Simulation summary

Q: What does GGA-PBE give for BaAl$_{2}$HfO$_{6}$ (#155) (at 3 GPa)?
A: The mean electron effective mass is 0.53 electron masses.

Task: estimate the rSCAN result for WMoTe$_{4}$ (#187).
Answer: mean electron effective mass 0.47 electron masses